When C3S2 (Cmce, orthorhombic) is calculated with HSE06+D3, the calculated band gap E_g is 2.85 eV.
When ordered MgMnSn0.5Si0.25Ge0.25 (Imm2, orthorhombic) is calculated with GGA-PBEsol, the D(E) averaged from about 0.4 eV below to about 0.4 eV above E_F is 0.575 states/eV per atom, the spin polarization around the Fermi energy is -21.39 %, the isotropic shear modulus μ (Hill approximation) is 41.33 GPa, the Young's modulus E in the Hill approximation is 105.8 GPa, the frequency of the highest optical mode at Γ in the computed cell is 332.5 1/cm and the maximum atom-resolved spin moment is 2.180 Bohr magnetons.
When LuBiO2I2 (P4mm) is calculated with DFT-LDA, the bulk modulus is 39 GPa.
When intermetallic CaLaYAg (P4mm, tetragonal) is calculated with WC (remark: doubtful: it includes the strain energy of another functional's geometry), the ΔE_f is -0.13 eV/atom.